{"compound": "Er2MgGe2", "space_group": "P4/mbm", "method": "hybrid DFT (HSE06)", "intrinsic charge-carrier density (n_i, 300 K) [cm^-3]": 1e+21, "intrinsic charge-carrier density (n_i, 600 K) [cm^-3]": 1.1e+21, "intrinsic charge-carrier density (n_i, 900 K) [cm^-3]": 1.1e+21}